DFT results

At the r²SCAN level, Li migration by the interstitial mechanism in TiAlN2 (I41/amd) (an ordered alloy) shows a QTAIM (Bader) net atomic charge of Li at the saddle point of 0.79 e, a m_Li at the TS of 0.0 μB, a relaxation volume at the saddle point of 11.0 Å^3, a minimum Li-N distance at the transition state of 1.72 Å, a minimum Li-Al distance at the transition state of 1.86 Å and a minimum Li-Ti distance at the transition state of 2.05 Å. According to r²SCAN, Li interstitial in a-La$_2$O$_3$ (charge q = +1, average of all cells) (remark: a learned potential made the glass) has a Bader charge on the lithium (Li) atom at the migration transition state of 0.88 e, a total spin moment at the transition state (TS) of the hop of 0 μB, a d$_{min}$(Li–X), X = any atom, migration saddle point of 1.80 Å and a strain energy of the amorphous host at the migration saddle point of 0.76 eV. At the r²SCAN level, vacancy-mediated migration of lithium in Si2 W1 (I4/mmm) (substitutional on the Si site, paired with V_Si) shows a net atomic charge of Li from Bader analysis, lowest-energy state of 0.82 e, a local magnetic moment on Li in the most stable configuration of 0.0 μB, a ground-state relaxation volume of -1.5 Å^3, a closest Li-Si contact in the lowest-energy structure of 2.48 Å and a closest Li-W contact in the lowest-energy structure of 2.65 Å. At the rev-vdW-DF2 level, 1H-NbS$_2$ monolayer, free-standing, with one top-side S point vacancy and one Li atom (initial adsorption site, atom arriving from below) shows a q$_{Bader}$(Li) of 0.90 e, a Hirshfeld spin moment of Li of 0.00 μB, a total magnetisation of 0 μB and a shortest Li–S distance d$_{min}$ of 2.36 Å. According to r²SCAN, Li on Ta's site in amorphous Ta2N (mean over sites) (remark: a learned potential made the glass) has a q$_{Bader}$(Li) of 0.85 e, a volume of the Bader basin of Li of 2.9 Å^3, an atomic magnetic moment of Li of 0.0 μB and a NN distance around Li of 2.00 Å. At the r²SCAN+rVV10 level, Li adatom on a free-standing 1T-PtS$_2$ monolayer containing a single top-layer S vacancy (initial adsorption site, atom arriving from below) shows a q$_{Bader}$(Li) of 0.91 e, a Hirshfeld spin moment of Li of 0.00 μB, a total magnetisation of 1 μB, a shortest Li–S distance d$_{min}$ of 2.44 Å and a shortest Li–Pt distance d$_{min}$ of 2.62 Å. At the r²SCAN+rVV10 level, 1H-MoTe$_2$ monolayer, free-standing, with one top-side Te point vacancy and one Li atom (at the site where it settles coming from above) shows a q$_{Bader}$(Li) of 0.90 e, a Hirshfeld spin moment of Li of 0.02 μB, a total magnetisation of 1 μB and a shortest Li–Mo distance d$_{min}$ of 2.95 Å. At the r²SCAN level, Li interstitial in a-Nb$_2$O$_5$ (charge q = +1, average of all cells) (remark: a learned potential made the glass) shows a q$_{Bader}$(Li) at the starting point of migration of 0.92 e, a total magnetization at the starting point of the migration path of 0 μB, a NN distance of Li (initial state, IS, of the migration path) of 1.96 Å and an E$_{strain}$(IS) of the amorphous host, migration of 0.45 eV.